DFT results

ZnNiO2 (R-3m)
functional: Boltzmann equation in r²SCAN+U
remark: without scattering by spins
ratio of maximum to minimum directional lattice thermal conductivity at room temperature from the Boltzmann transport equation with r2SCAN+U: 1.00
r2SCAN+U BTE phonon thermal conductivity κ_ph in the direction of poorest heat conduction at room temperature: 12.09 W/(m K)
κ_l,avg at room temperature from r²SCAN+U: 12.1 W/(m K)

SrW2O6 (C2/m)
functional: Boltzmann equation in r²SCAN+U
remark: without scattering by spins
ratio of maximum to minimum directional lattice thermal conductivity at room temperature from the Boltzmann transport equation with r2SCAN+U: 1.93
r2SCAN+U BTE phonon thermal conductivity κ_ph in the direction of poorest heat conduction at room temperature: 3.01 W/(m K)
κ_l,avg at room temperature from r²SCAN+U: 4.69 W/(m K)

MnAl2O4 (P4_122)
functional: Boltzmann equation in r²SCAN+U
remark: without scattering by spins
ratio of maximum to minimum directional lattice thermal conductivity at room temperature from the Boltzmann transport equation with r2SCAN+U: 1.10
smallest principal value of the r2SCAN+U lattice thermal conductivity tensor at room temperature: 16.8 W/(m K)
orientation-averaged phonon thermal conductivity at room temperature from r²SCAN+U Boltzmann transport calculations: 17.30 W/(m K)

MgNi2O4 (I4_1/amd)
functional: Boltzmann equation in r²SCAN+U
remark: without scattering by spins
ratio of maximum to minimum directional lattice thermal conductivity at room temperature from the Boltzmann transport equation with r2SCAN+U: 1.29
r2SCAN+U BTE phonon thermal conductivity κ_ph in the direction of poorest heat conduction at room temperature: 18.67 W/(m K)
orientation-averaged phonon thermal conductivity at room temperature from r²SCAN+U Boltzmann transport calculations: 22.30 W/(m K)

perovskite YTiO3 (Pnma)
functional: Boltzmann equation in r²SCAN+U
remark: without scattering by spins
ratio of maximum to minimum directional lattice thermal conductivity at room temperature from the Boltzmann transport equation with r2SCAN+U: 1.09
r2SCAN+U BTE phonon thermal conductivity κ_ph in the direction of poorest heat conduction at room temperature: 5.83 W/(m K)
orientation-averaged phonon thermal conductivity at room temperature from r²SCAN+U Boltzmann transport calculations: 6.03 W/(m K)

NiPtO3 (C2/m)
functional: Boltzmann equation in r²SCAN+U
remark: without scattering by spins
ratio of maximum to minimum directional lattice thermal conductivity at room temperature from the Boltzmann transport equation with r2SCAN+U: 2.83
r2SCAN+U BTE phonon thermal conductivity κ_ph in the direction of poorest heat conduction at room temperature: 5.50 W/(m K)
κ_l,avg at room temperature from r²SCAN+U: 11.3 W/(m K)

SrMg30NiO32 (P4/mmm)
functional: Boltzmann equation in r²SCAN+U
remark: without scattering by spins
ratio of maximum to minimum directional lattice thermal conductivity at room temperature from the Boltzmann transport equation with r2SCAN+U: 1.01
r2SCAN+U BTE phonon thermal conductivity κ_ph in the direction of poorest heat conduction at room temperature: 16.07 W/(m K)
orientation-averaged phonon thermal conductivity at room temperature from r²SCAN+U Boltzmann transport calculations: 16.12 W/(m K)
average lattice thermal conductivity at room temperature for a grain size of 20 nm (r2SCAN+U): 5.1 W/(m K)

MgNiO2 (I4_1/amd)
functional: Boltzmann equation in r²SCAN+U
remark: without scattering by spins
ratio of maximum to minimum directional lattice thermal conductivity at room temperature from the Boltzmann transport equation with r2SCAN+U: 1.06
r2SCAN+U BTE phonon thermal conductivity κ_ph in the direction of poorest heat conduction at room temperature: 35.87 W/(m K)
orientation-averaged phonon thermal conductivity at room temperature from r²SCAN+U Boltzmann transport calculations: 37.19 W/(m K)
average lattice thermal conductivity at room temperature for a grain size of 20 nm (r2SCAN+U): 7.4 W/(m K)